crystal, space group, functional, highest magnetic moment on any atom [μ_B], saturation magnetic polarisation J_s [T], magnitude of the spin polarization at the Fermi level [%], "lowest energy among non-FM spin configurations, referenced to FM [meV per magnetic atom]"
tetragonal RbMn2Cl2F5, No. 139, r2SCAN meta-GGA, 3.50, 0.53, 100, 6